Simulation summary

DFT-PBEsol predicts that a germanium-for-bismuth substitution (Ge_Bi) in anti-Ruddlesden–Popper Ca4Bi2O (1 of 10 replaced) (remark: doubtful) has a substitution energy of 1.23 eV.